Simulation summary

HISS gives the Ti5MoZn4(110) surface (No. 123) (6.7 Å film) a DOS near EF (about ±0.2 eV) of 0.580 states/eV per atom.
r²SCAN+SOC predicts that ZrTa2N (No. 129) has a DOS near EF (about ±0.2 eV) of 0.611 states/eV per atom.
r²SCAN+rVV10 gives the V5Cr3(110) surface (No. 123) (4.1 Å film) (remark: doubtful) a DOS near EF (about ±0.2 eV) of 1.520 states/eV per atom.
PBEsol predicts that the AuAsTe(010) surface (No. 8) (6.0 Å film) has a DOS near EF (about ±0.2 eV) of 0.089 states/eV per atom.
TASK gives 9R metallic lithium a DOS near EF (about ±0.2 eV) of 0.415 states/eV per atom and an average Fermi velocity of 9.053 10⁵ m/s.
HSE06 gives the Sc2CoAl4Ge2(100) surface (No. 139) (8.0 Å film) a DOS near EF (about ±0.2 eV) of 0.444 states/eV per atom.
r2SCAN predicts that the NiAg2Cu4(100) surface (No. 107) (6.9 Å film) has a DOS near EF (about ±0.2 eV) of 0.430 states/eV per atom.
PBEsol gives the SmTl3(111) surface (No. 221) (8.2 Å film) a DOS near EF (about ±0.2 eV) of 3.175 states/eV per atom, a spin polarization near the Fermi level of 76.31 % and a maximum spin magnetic moment on a single atom of 5.796 μB.
WC predicts that NiSi2P3 (No. 44) has a DOS near EF (about ±0.2 eV) of 0.239 states/eV per atom.
HSE06 gives the manganese metal(0001) surface (No. 194) (4.0 Å film) a DOS near EF (about ±0.2 eV) of 0.807 states/eV per atom.
HSE06 predicts that the V3P(110) surface (No. 82) (13.1 Å film) has a DOS near EF (about ±0.2 eV) of 0.465 states/eV per atom.
HSE03 gives 1T''-vanadium(IV) telluride a DOS near EF (about ±0.2 eV) of 0.285 states/eV per atom, a spin polarization near the Fermi level of -10.79 % and a maximum spin magnetic moment on a single atom of 2.156 μB.